Simulation summary

1. TaCuS3 (space group Pnma, no. 62), uniaxial [001] strain of -0.75%: DFT-PBEsol distance from sulfur to the furthest atom in its first coordination sphere 2.667 Å